DFT results

At the r2SCAN+rVV10 level, Sn substituting for Pb in LiZrRhPb (space group F-43m) (1 in 8) shows a computed widest gap near the Fermi level of 1.373 eV and a computed gap between filled and empty levels of 1.373 eV.
According to TASK, substitutional As on the Te site in CsCl-type BaTe (1 in 16) has a computed widest gap near the Fermi level of 1.821 eV and a computed gap between filled and empty levels of 0.000 eV.